{"formula": "Ti6MnCu", "sg": "I4/mmm", "xc": "DFT (r2SCAN)", "avg. Bader charge (Ti) [e]": 0.47, "avg. Bader charge (Mn) [e]": -1.46, "avg. Bader charge (Cu) [e]": -1.36}